Calculated properties

We ran r2SCAN on MgB2GeO6 in R-3 and found that its unit-cell edge length a is 4.576 Å, its lattice constant c is 14.37 Å, its theoretical density is 4.102 g/cm^3 and its average nearest-neighbor distance is 1.503 Å.
We ran PBEsol+SOC on Ti2CoIr3 in R-3m and found that its calculated band gap is 0.00 eV.
We ran r²SCAN+D3(BJ) on TeSe2 in C2 and found that its V/N is 29.0 Å^3/atom.
When Mn2FeAl in P4/mmm is calculated with MACE-MPA-0 (machine-learned potential) (remark: doubtful: it relaxed to a cell whose proportions differ from the given one's by over 8%), the minimum optical phonon frequency ω_min at the Γ point (imaginary modes negative) is 127.2 cm^-1.
When ordered Ga1.5Al0.5PN in Pmm2 is calculated with PBEsol, the polycrystalline longitudinal elastic wave velocity v_l is 6.811 km s⁻¹, the v_t (polycrystal) is 3.816 km s⁻¹ and the Debye temperature derived from elastic moduli is 510.1 K.
When Ca3ZnAl3In2 in P-62m is calculated with r2SCAN, the intrinsic resistivity at 300 K is 28.9 μΩ cm.
We ran vdW-DF-C09 on HfZrSnSe6 in P312 and found that its V/N is 24.7 Å^3/atom.
We ran SevenNet-0 (machine-learned potential) on Rb2AuCuSe2 in C2/m (uniaxial [001] strain of +1%) and found that its V/N is 34.9 Å^3/atom.
We ran PET-OMat-S (machine-learned potential) on Y2CoRh2Ge in C2/m and found that its v_t (polycrystal) is 2.363 km s⁻¹ and its Debye temperature derived from elastic moduli is 305.7 K.
When HfAl5 in Cmmm (uniaxial [001] strain of -1%) is calculated with r2SCAN (remark: without LO-TO splitting), the highest phonon wavenumber at q = 0 (without LO–TO splitting) is 335 cm^-1.
We ran PBEsol on V2W3C2N3 in P-6m2 and found that its E_form is -0.58 eV/atom.
When Al2CO in R-3m (at 6 GPa) is calculated with B3PW91, the calculated band gap is 2.32 eV.